DFT (r2SCAN) gives garnet-type Li3Eu3Te2O12 (remark: the magnetic order is undecided) a net moment of 0.90 μB/atom.
r2SCAN+rVV10 gives Ca2As2O7 (C2) a net moment of 0.00 μB/atom.
DFT (r2SCAN) gives TiTa2Si6 (C222) a net moment of 0.00 μB/atom.
DFT (r2SCAN) gives PbSc23Se24S24 (P1) a net moment of 0.00 μB/atom.
DFT (r2SCAN) predicts that BiTi2O4 (Cc, no. 9) has a net moment of 0.00 μB/atom.
vdW-DF3-opt2 gives HgW18S35 (P3m1, no. 156) (remark: the magnetic order is undecided) a net moment of 0.04 μB/atom.
HSEsol gives BaPbSe2 (C2/c, no. 15) a net moment of 0.00 μB/atom.
HSE06+D3 predicts that Cd5(SH)2S3BrCl (Pmn21, no. 31) has a net moment of 0.00 μB/atom.
DFT (r2SCAN) predicts that Ta3C2Sb2 (R-3m) has a net moment of 0.00 μB/atom.
DFT (r2SCAN) gives TaWN2 (C2/m, no. 12) a net moment of 0.00 μB/atom.
r2SCAN+rVV10 gives MgSn2F10·2H2O (P-1, no. 2) a net moment of 0.00 μB/atom.
hybrid DFT (HSE06) gives CsSc3Nb2W2O16 (P2/c, no. 13) a net moment of 0.00 μB/atom.